Simulation summary

According to DFT (PBEsol), SnMg2Se4 (Fd-3m) (+1.6% (001) biaxial strain) has an average volume per atom of 24.8 Å³/atom.